Task: estimate the r2SCAN ΔSCF on r2SCAN+rVV10 geometries result for a C atom (in a molecule with no bond to the surface; bonded to N and 3 C; one of 2 alike) of intact adsorbed SiH2(NHtBu)2 on amorphous SiO<sub>2</sub> with a surface OH density of 4.1 nm⁻² (coverage 0.69 per nm²) (remark: not checked against measurements; one small patch, and a learned potential made the glass; the surface is metastable, as it has a lower form).
Answer: core-level C 1s binding-energy shift (relative to C bonded to N and 3 C in gaseous SiH2(NHtBu)2) -0.33 eV, initial-state part of the C 1s shift (relative to C bonded to N and 3 C in gaseous SiH2(NHtBu)2) 0.33 eV and final-state (screening) part of the C 1s shift (relative to C bonded to N and 3 C in gaseous SiH2(NHtBu)2) -0.66 eV

Q: What does RPBE give for a single Mo adatom on Cu(111) with Au in a quarter of its top layer (remark: not checked against measurements; the saddle is unconfirmed; the added element's arrangement is assumed)?
A: The activation energy for adatom hopping along the easiest direction is 0.163 eV.

Q: What does DFT-HSE06 give for Ru on Nb's site in B-Nb2O5 in C2/c?
A: The ZPL position for hole capture by a center of charge -1 is 2.33 eV, the reorganization energy for hole capture by the q = -1 defect is 0.73 eV, the mean energy of the phonons coupled to hole capture by a centre of charge -1 is 88 meV, the lower bound on the HR factor for hole capture at charge -1 is 8.3, the classical barrier ΔE<sub>b</sub> for non-radiative hole capture in the -1 charge state is 0.88 eV and the free-to-bound emission peak (radiative hole capture, initial q = -1) is 1.60 eV.

Task: estimate the r2SCAN-D4//ωB97X-D3(BJ) result for gaseous MoBr5⁺ (singlet, cation of: molybdenum pentabromide) (remark: a ground state's spin is unsure).
Answer: electronic energy difference (triplet minus singlet) 0.47 eV

Q: What does transition-state theory on rev-vdW-DF2//r2SCAN+rVV10 (no better than guessing on published processes) give for the initial uptake of HfCl4 after the inhibitor diethyl disulfide (100 Pa; a full layer wherever it stays) on clean tungsten (110) versus OH-terminated amorphous SiO<sub>2</sub> (4.1 OH/nm²) (precursor at 10 Pa) (remark: this method missed its lab check on sticking probabilities; first steps on ideal surfaces, not a film's selectivity; one patch of a glass that a learned potential made; the limits are for a further step that takes 1 s or no time; the slab has a lower form; this approach missed its lab check on selectivity; uptake on W(110) is rough)?
A: The lower limit of the common logarithm of the W(110)-to-SiO<sub>2</sub> uptake-rate ratio at 150 °C is -14.4, the lower limit of the common logarithm of the W(110)-to-SiO<sub>2</sub> uptake-rate ratio at 250 °C is -14.7, the lower limit of the common logarithm of the W(110)-to-SiO<sub>2</sub> uptake-rate ratio at 350 °C is -14.5, the upper bound on log10 of the uptake-rate ratio, W(110) to SiO<sub>2</sub>, at 150 °C is -6.3, the upper bound on log10 of the uptake-rate ratio, W(110) to SiO<sub>2</sub>, at 250 °C is -5.5 and the upper bound on log10 of the uptake-rate ratio, W(110) to SiO<sub>2</sub>, at 350 °C is -4.7.

Q: What does DFT-r2SCAN give for a Zn atom (bonded to 4 O at 1.92 to 2.09 Å) in non-crystalline In–Ga–Zn oxide with [In]:[Ga]:[Zn] = 1:1:2 (defect-free, quenched sample 4) (remark: such values missed their lab check; a learned potential made the glass)?
A: The C_Q(⁶⁷Zn) is 32.1 MHz and the EFG asymmetry parameter η is 0.70.

Task: estimate the transition-state theory on optB88-vdW//r2SCAN+rVV10 result for the reaction [C4H9S]* + Hf(OiPr)4 → OiPr* + [C4H9S]Hf(OiPr)3 (Hf(OiPr)4 = tetraisopropoxohafnium) at a full inhibitor layer of butanethiol (bound by BuSH → C4H9S* + ½ H2; 5.7 per nm²), less one molecule per cell, on clean (0001) facet of Ru (1.57 nm² cell, gas at 10 Pa) (remark: not checked against measurements; a structure isn't fully relaxed; from a constrained structure, not a true saddle; the final products' energy is unknown; with estimated vibrations).
Answer: lg(r<sub>net</sub> / s⁻¹) per site, competing pathways excluded, T = 150 °C -47.3, lg(r<sub>net</sub> / s⁻¹) per site, competing pathways excluded, T = 250 °C -39.1 and lg(r<sub>net</sub> / s⁻¹) per site, competing pathways excluded, T = 350 °C -33.5

Task: estimate the harmonic transition-state theory on RPBE//rev-vdW-DF2 result for the CH<sub>3</sub>CHCH<sub>2</sub>* → CH<sub>2</sub>CHCH<sub>2</sub>* + H* step on the Si-terminated PtSi(011) slab (axes b < a < c) (remark: no saddle, as the path falls straight to the products).
Answer: decadic logarithm of the forward rate coefficient in s⁻¹ at 200 °C 2.0, decadic logarithm of the forward rate coefficient in s⁻¹ at 300 °C 4.0, decadic logarithm of the forward rate coefficient in s⁻¹ at 400 °C 5.3, log10 of the reverse reaction rate per site in s⁻¹ at unit coverages and 300 °C 4.7 and log10 of the reaction probability per gas-surface collision at 300 °C -4.9

Task: estimate the harmonic transition-state theory on RPBE//rev-vdW-DF2 result for Al(CH3)Cl2* dissociation into AlCl2* and CH3* on Mo(321).
Answer: decadic logarithm of the forward rate coefficient in s⁻¹ at 200 °C 9.4, decadic logarithm of the forward rate coefficient in s⁻¹ at 300 °C 10.0, decadic logarithm of the forward rate coefficient in s⁻¹ at 400 °C 10.5, log10 of the reverse reaction rate per site in s⁻¹ at unit coverages and 300 °C 4.5 and log10 of the reaction probability per gas-surface collision at 300 °C 0.0

Task: estimate the B2GP-PLYP-D3(BJ)//ωB97X-D3(BJ) result for the gas-phase dissociative electron attachment e⁻ + BCl2(NEtMe) → BCl2⁻ + NEtMe (remark: not checked against measurements).
Answer: thermochemical reaction threshold ΔE(0 K) 4.09 eV

Q: What does PBEsol (partly with r2SCAN force constants) + T-matrix and Boltzmann transport give for Y at the Ga position (YGa) in beta-Ga<sub>2</sub>O<sub>3</sub> in C2/m, monoclinic (octahedral Ga site, neutral, 1e20 defects/cm³, averaged over directions) (remark: the same calculation in r2SCAN missed its lab check)?
A: The κ<sub>lat</sub> at 300 K with boundary scattering (L = 20 nm) is 5.17 W/m·K, the κ<sub>lat</sub> at 300 K with boundary scattering (L = 100 nm) is 7.87 W/m·K and the κ<sub>lat</sub> at 300 K with boundary scattering (L = 1000 nm) is 11.4 W/m·K.

Task: estimate the CCSD(T)//ωB97X-D3(BJ) result for the HfCl<sub>2</sub> + F channel of gas-phase HfFCl<sub>2</sub> dissociation (remark: not checked against measurements; spin-contaminated).
Answer: ΔE<sub>diss</sub>(0 K) 6.74 eV

Task: estimate the PBE0-D3(BJ)//ωB97X-D3(BJ) result for the gas-phase dissociative ionization e⁻ + Mo(OEt) → Mo + OEt⁺ (rearranged) + 2 e⁻ (remark: not checked against measurements).
Answer: thermochemical reaction threshold ΔE(0 K) 9.26 eV

Task: estimate the r2SCAN + Landauer transport result for the Al-terminated θ-CuAl2(110) / Si-terminated fluorite CoSi2(111) junction (listed from the bottom up, matched at 4:7 surface cells, strained by up to 1.8%, each crystal's close-packed rows turned from the last one's by 9°) (remark: this method missed its lab check on sharp joins of pure metals; an idealized interface; may not be converged; a lower structure may exist).
Answer: RA 2.08 fΩ m², average electron reflection probability R from the lower CuAl<sub>2</sub> side 66.0 %, R̄ for electrons incident from the upper CoSi<sub>2</sub> 62.8 % and conductance per area from the Landauer formula 0.3090 ×10¹⁵ S/m²

Task: estimate the PBE0-D3(BJ) result for gaseous NiCl2(SMe2).
Answer: d_Ni-Cl (central atom-ligand bond) 2.123 Å, d_Ni-S (central atom-ligand bond) 2.313 Å, partial charge on the central Ni from IAO population analysis 1.08 e and QTAIM charge on the central Ni 1.01 e

Task: estimate the DFT-r2SCAN result for an O vacancy with added NH near the interface of amorphous SiO2 on amorphous InGaZnO4 (model 2) (1.3 Å into the amorphous InGaZnO4 from interface 2) (remark: one site in one model; the glass itself may hold the carrier; the passivant doesn't stay bonded at the defect; includes a wider rearrangement of the stack; an unsure charge correction; the same calculation in HSE06 missed its lab check).
Answer: (+4/+3) charge transition level above the a-InGaZnO<sub>4</sub> VBM 0.47 eV